Simulation summary

According to HSE, an intermetallic Ba₂Pt₃(110) slab (Cmce, no. 64) (7.3 Å film) has a theoretical band gap of 0.00 eV. At the vdW-DF2 level, potassium thallium sulfide (KTlS₃) (Cc, no. 9) shows a theoretical widest gap near the Fermi level of 0.981 eV and a theoretical gap between filled and empty levels of 0.981 eV. According to LDA, Na₂ScO₆I (R3̄, no. 148) has a theoretical band gap of 2.14 eV. At the PET-MAD-S 1.6 (machine-learned potential) level, a neutral Pt-on-Se antisite (site 3 of 5) in Pt4SSe5Te2 (P1) (24-atom cell, from the pure elements) (remark: doubtful: it includes the strain energy of another functional's geometry) shows a formation energy of 1.61 eV. According to r²SCAN, the (111) surface plane of nickel arsenide (Ni₂As) (Fm3̄m, no. 225) (9.3 Å film) has a work function of 4.86 eV. At the TASK level, a freestanding sheet of FeWO₄Cl (P4/nmm, no. 129) (1 layer) (remark: not the ground state) shows a mean electron effective mass of 1.45 m_e. At the HSE level, Ga substituting for B in Mo5B2P (Fmmm) (1 in 8) shows a substitution energy of 2.63 eV. At the r²SCAN level, Ca6SeTe5 (C2/m) shows a formation energy of -1.98 eV/atom. As measured, TeO2 (P41212) has an optical gap of 3.5 eV. At the optB86b-vdW level, α-tellurium dioxide (P4₁2₁2, no. 92) shows a theoretical widest gap near the Fermi level of 3.037 eV and a theoretical gap between filled and empty levels of 3.037 eV. According to r2SCAN+SOC, a Na dopant on a Si site in niobium silicide (Nb₃Si₂) (P4/mbm, no. 127) (1 in 12) has a substitution energy of 4.49 eV. According to r²SCAN, Rb4RhO4 (C2/m) (remark: doubtful) has a hole mass (harmonic mean over directions) of 5.873 m_e. According to HSE, an Au dopant on a Pb site (site 4 of 4) in Pb₇S₅Se₂ (C2/m, no. 12) (1 in 21) has a theoretical widest gap near the Fermi level of 0.856 eV and a theoretical gap between filled and empty levels of 0.000 eV.